DFT results

HSE06 ΔSCF on r²SCAN+rVV10 geometries predicts that a surface Ge atom (bonded to Si and 2 Ge, and to O of the adsorbate; 0.6 Å below the adsorbate-free surface's top heavy atom) beside intact adsorbed O3 on clean Si0.5Ge0.5(100)-p(2×2) with buckled dimers (coverage 0.82 per nm²) (remark: one random arrangement of the alloy; a 3p hole stands in for the 3d one; at best metastable, as a reacted form is lower) has a core-level Ge 3d5/2 binding energy (from the vacuum level of the adsorbate-free surface, calibrated to one measured line) of 34.45 eV and a core-level Ge 3d5/2 binding-energy shift (relative to the substrate's own line) of 0.51 eV.

HSE06 ΔSCF on r²SCAN+rVV10 geometries predicts that a surface Ge atom (bonded to 3 Ge, and to C of the adsorbate; 1.6 Å below the adsorbate-free surface's top heavy atom) beside reacted InMe3 (split into C2H6In (on O) and CH3 (on Ge)) on Ge(100)(2×1) with 0.5 ML OH and 0.5 ML H paired on each dimer, with OH confined to one side of the row (coverage 0.78 per nm²) (remark: its lab check passed, but had no case like this; a 3p hole stands in for the 3d one; other products may be lower) has a core-level Ge 3d5/2 binding energy (from the vacuum level of the adsorbate-free surface, calibrated to one measured line) of 34.10 eV and a core-level Ge 3d5/2 binding-energy shift (relative to the substrate's own line) of 0.15 eV.